{"compound": "spinel zinc gallium oxide", "space_group": "Fd-3m, no. 227", "system": "+1.2% uniaxial strain along [111]", "method": "LDA", "strain energy Es [meV atom⁻¹]": 1.317, "uniaxial stress (tension positive) [GPa]": 3.474}
{"compound": "Sn2GeSi", "space_group": "Pmm2, no. 25", "system": "+0.75% biaxial strain in the (100) plane", "method": "PET-OMAD-S (machine-learned potential)", "strain energy Es [meV atom⁻¹]": 0.828, "half-trace of the in-plane stress tensor (compression negative) [GPa]": 0.664}
{"compound": "AlBNAs", "space_group": "R3m", "system": "-2.25% biaxial strain in the (0001) plane", "method": "PBEsol", "strain energy Es [meV atom⁻¹]": 16.31, "half-trace of the in-plane stress tensor (compression negative) [GPa]": -9.507}
{"compound": "HfTiSi2C4", "space_group": "P3m1, no. 156", "system": "+3% biaxial strain in the (0001) plane, other dimensions held", "method": "PET-OMAD-S (machine-learned potential)", "strain energy Es [meV atom⁻¹]": 26.94, "half-trace of the in-plane stress tensor (compression negative) [GPa]": 10.84}
{"compound": "TaNbO5", "space_group": "P21/m, no. 11", "system": "+0.75% shear strain between [001] and [010]", "method": "PET-OMAD-S (machine-learned potential)", "strain energy Es [meV atom⁻¹]": 0.052, "shear stress σs [GPa]": 0.142}
{"compound": "perovskite barium metastannate", "system": "+1.5% uniaxial strain along [110], other dimensions held", "method": "PBEsol", "strain energy Es [meV atom⁻¹]": 2.548, "uniaxial stress (tension positive) [GPa]": 4.049}
{"compound": "SnMgGe2N4", "space_group": "Cm, no. 8", "system": "+1.2% biaxial strain in the (001) plane", "method": "PBEsol", "strain energy Es [meV atom⁻¹]": 2.322, "half-trace of the in-plane stress tensor (compression negative) [GPa]": 2.447}
{"compound": "Mg3CdZn2O6", "space_group": "Cm, no. 8", "system": "+2.4% biaxial strain in the (001) plane, other dimensions held", "method": "PBEsol+U", "remark": "doubtful: it includes the strain energy of another functional's geometry", "strain energy Es [meV atom⁻¹]": 23.58}
{"compound": "Hf2Ti2S4TeSe3", "system": "two-dimensional crystal, -1.5% uniaxial strain along a shortest lattice vector", "method": "PET-OMAD-S (machine-learned potential)", "strain energy Es [meV atom⁻¹]": 1.579, "σ2D (uniaxial, tensile positive) [N/m]": -0.932}
{"compound": "Ga7AlP3As5", "space_group": "Cm, no. 8", "system": "-0.8% biaxial strain in the (001) plane", "method": "PET-OMAD-S+D3(BJ) (machine-learned potential)", "strain energy Es [meV atom⁻¹]": 1.030, "half-trace of the in-plane stress tensor (compression negative) [GPa]": -1.016}
{"compound": "MgZn5O6", "space_group": "P3m1", "system": "+2% biaxial strain in the (0001) plane, other dimensions held", "method": "PBEsol", "remark": "doubtful", "strain energy Es [meV atom⁻¹]": 8.726}
{"compound": "w-boron nitride", "system": "+3% uniaxial strain along [11-20], other dimensions held", "method": "non-SCC DFTB (tight binding)", "strain energy Es [meV atom⁻¹]": 11.09, "uniaxial stress (tension positive) [GPa]": 17.65}
{"compound": "InGaN2", "space_group": "Cm, no. 8", "system": "-1.5% uniaxial strain along [100]", "method": "PET-OMat-S (machine-learned potential)", "strain energy Es [meV atom⁻¹]": 1.827, "uniaxial stress (tension positive) [GPa]": -2.886}
{"compound": "ZnIn2Se4", "space_group": "I-4", "system": "-2% biaxial strain in the (001) plane", "method": "PBE", "strain energy Es [meV atom⁻¹]": 3.383, "half-trace of the in-plane stress tensor (compression negative) [GPa]": -0.992}
{"compound": "Cu2CoSiS4", "space_group": "I-42m", "system": "-0.8% biaxial strain in the (001) plane", "method": "SevenNet-0 (machine-learned potential)", "strain energy Es [meV atom⁻¹]": 0.369, "half-trace of the in-plane stress tensor (compression negative) [GPa]": -0.416}
{"compound": "HfSSe", "system": "two-dimensional crystal, -1.6% uniaxial strain along a shortest lattice vector", "method": "SevenNet-0 (machine-learned potential)", "strain energy Es [meV atom⁻¹]": 1.752, "σ2D (uniaxial, tensile positive) [N/m]": -0.891}
{"compound": "Sb2Se2Te", "space_group": "R3m, no. 160", "system": "+2% biaxial strain in the (0001) plane, other dimensions held", "method": "PBE+D3", "strain energy Es [meV atom⁻¹]": 7.115, "half-trace of the in-plane stress tensor (compression negative) [GPa]": 1.923}
{"compound": "Sr2AgO4", "space_group": "I4/mmm, no. 139", "system": "+1% uniaxial strain along [100]", "method": "PET-OMat-S (machine-learned potential)", "strain energy Es [meV atom⁻¹]": 0.803, "uniaxial stress (tension positive) [GPa]": 1.674}
{"compound": "In2GaSbAs2", "space_group": "P3m1", "system": "+1.6% uniaxial strain along [0001], other dimensions held", "method": "SevenNet-0 (machine-learned potential)", "strain energy Es [meV atom⁻¹]": 1.680, "uniaxial stress (tension positive) [GPa]": 1.115}
{"compound": "BaCaNb2O6", "space_group": "P4/mmm, no. 123", "system": "-1.5% biaxial strain in the (001) plane", "method": "PBEsol", "strain energy Es [meV atom⁻¹]": 7.796, "half-trace of the in-plane stress tensor (compression negative) [GPa]": -6.408}
{"compound": "GeSi2N4", "space_group": "Pm, no. 6", "system": "-3% uniaxial strain along [001]", "method": "SevenNet-0+D3(BJ) (machine-learned potential)", "strain energy Es [meV atom⁻¹]": 7.795, "uniaxial stress (tension positive) [GPa]": -7.341}
{"compound": "rock-salt GaN", "space_group": "Fm-3m", "system": "+1.6% uniaxial strain along [111]", "method": "GFN1-xTB (tight binding)", "strain energy Es [meV atom⁻¹]": 1.391, "uniaxial stress (tension positive) [GPa]": 2.556}
{"compound": "In2AlAs3", "space_group": "P3m1", "system": "-3.6% uniaxial strain along [11-20]", "method": "PBEsol", "strain energy Es [meV atom⁻¹]": 9.559, "uniaxial stress (tension positive) [GPa]": -3.160}
{"compound": "MoSeTe", "space_group": "P-6m2, no. 187", "system": "-4.5% biaxial strain in the (0001) plane, other dimensions held", "method": "r2SCAN+D3(BJ)", "strain energy Es [meV atom⁻¹]": 62.10, "half-trace of the in-plane stress tensor (compression negative) [GPa]": -10.71}